DFT results

ordered Sn<sub>0.5</sub>Ge<sub>0.5</sub>Te (space group Fdd2) by HISS+SOC → calculated electronic band gap 0.66 eV
L12 ZrPt<sub>3</sub>, (1 1 1) face, 9.2 Å film by HSE06 → calculated electronic band gap 0.00 eV
intermetallic Ta<sub>3</sub>W<sub>2</sub>Mo<sub>2</sub> (space group Fmmm) by r2SCAN → calculated electronic band gap 0.00 eV
hexagonal Ge<sub>2</sub>Bi<sub>2</sub>Te<sub>5</sub> (space group P-3m1), P incorporated on the Te sublattice (next to 3 Bi and 3 Ge), 1 in 20 by LDA (remark: doubtful: it includes the strain energy of another functional's geometry) → ΔE<sub>sub</sub> 0.78 eV
copper iron iodide (CuFeI<sub>4</sub>) (space group C2), neutral I-site vacancy (site 2 of 2), 36-atom cell by BEEF-vdW (remark: doubtful: the moment doesn't fit the electron count, so bands are partly filled on this k-mesh) → total magnetic moment per cell 0.727 μB, largest on-site spin moment 3.400 μB
intermetallic Mg<sub>4</sub>Ni<sub>5</sub>Sn<sub>6</sub> (space group Cm), neutral Mg-site vacancy (site 3 of 4), 45-atom cell by PBEsol → DOS within ~0.4 eV of E<sub>F</sub> 0.492 states/eV per atom
intermetallic NiAl<sub>2</sub> (space group I4/mmm), (1 0 0) face, 8.0 Å film by mBEEF → DOS within ~0.2 eV of E<sub>F</sub> 0.587 states/eV per atom
A15 Nb<sub>3</sub>Bi by MS2 → DOS within ~0.4 eV of E<sub>F</sub> 0.618 states/eV per atom
Zr4PtCu, (100) film, about 10 Å thick, with Ti for the outermost Zr by PBEsol → DOS within ~0.2 eV of E<sub>F</sub> 1.315 states/eV per atom
intermetallic Ta<sub>2</sub>Ni<sub>3</sub> (space group P4/nmm), (1 0 0) face, 9.4 Å film by PET-OMat-S (machine-learned potential) → surface energy per unit area 2.81 J/m2
Lu<sub>2</sub>C<sub>3</sub>N<sub>6</sub> (space group R32) by HSE06 → ΔH<sub>f</sub> -0.83 eV/atom
intermetallic TaNi<sub>4</sub>Ga (space group C2/m), (1 0 0) face, 8.5 Å film by vdW-DF2 (remark: doubtful: it includes the strain energy of another functional's geometry) → surface energy per unit area 1.20 J/m2